Computed values

Compound; Symmetry; Theory; Result
W2Co3Si; P63/mmc; r²SCAN; "elastic shear modulus 181 GPa; Young's modulus of elasticity 455 GPa"
Sr2Cu4GeP3; P-4m2; r²SCAN; "elastic shear modulus 39.7 GPa; elastic anisotropy (universal index) 0.08"
Co2Pt; I4/mmm, no. 139; r²SCAN; "elastic shear modulus 106 GPa; Young's modulus of elasticity 276 GPa; elastic anisotropy (universal index) 0.93"
ZrTaV4; F-43m; r²SCAN; "elastic shear modulus 21.0 GPa; Young's modulus of elasticity 60.5 GPa; elastic anisotropy (universal index) 0.23"